Computed values

With r2SCAN, we obtain for AsMnRh in No. 189 a ΔHf of -0.5 eV atom⁻¹.

Calculations on double perovskite CaMnO6Ti2 in No. 105 with r2SCAN+U yield a ΔHf of -3.1 eV atom⁻¹.

With r2SCAN+rVV10, we obtain for BiGaSn2 in No. 122 a ΔHf of 0.1 eV atom⁻¹.

With r2SCAN, we obtain for Ti3Mn2Au in P4/mmm a ΔHf of -0.2 eV atom⁻¹.